First-principles data

Ta3VRu2 (P4/mmm)
functional: r2SCAN
shear modulus: 99.0 GPa
Young's modulus: 262 GPa
Poisson ratio: 0.32
density: 14.1 g/cm³
hydrostatic bulk modulus: 249 GPa
universal anisotropy index: 0.10

La3Pd4Ag2 (C2/m)
functional: r2SCAN
shear modulus: 15.5 GPa
Young's modulus: 43.6 GPa
Poisson ratio: 0.41
density: 8.50 g/cm³
hydrostatic bulk modulus: 75.1 GPa
universal anisotropy index: 2.0

NbRh3Zn2 (Cmmm)
functional: r2SCAN
shear modulus: 71.7 GPa
Young's modulus: 193 GPa
Poisson ratio: 0.35
density: 10.4 g/cm³
hydrostatic bulk modulus: 208 GPa
universal anisotropy index: 0.80

BaAuSF (Cmme)
functional: r2SCAN
shear modulus: 19.9 GPa
Young's modulus: 52.9 GPa
Poisson ratio: 0.33
density: 7.18 g/cm³
hydrostatic bulk modulus: 52.4 GPa
universal anisotropy index: 1.2

CaCo4As12 (Im-3)
functional: r2SCAN
shear modulus: 75.9 GPa
Young's modulus: 187 GPa
Poisson ratio: 0.23
density: 6.81 g/cm³
hydrostatic bulk modulus: 116 GPa
universal anisotropy index: 0.11

BaCaCuGa (R3m)
functional: r2SCAN+rVV10
shear modulus: 9.0 GPa
Young's modulus: 23.5 GPa
Poisson ratio: 0.31
density: 4.03 g/cm³
hydrostatic bulk modulus: 18.5 GPa
universal anisotropy index: 2.5

C11H18O4 (P21)
functional: r2SCAN+rVV10
shear modulus: 5.9 GPa
Young's modulus: 15.2 GPa
Poisson ratio: 0.28
density: 1.34 g/cm³
hydrostatic bulk modulus: 9.7 GPa
universal anisotropy index: 1.6

HoPd2Ge2 (I4/mmm)
functional: r2SCAN
shear modulus: 37.7 GPa
Young's modulus: 103 GPa
Poisson ratio: 0.36
density: 9.65 g/cm³
hydrostatic bulk modulus: 124 GPa
universal anisotropy index: 0.32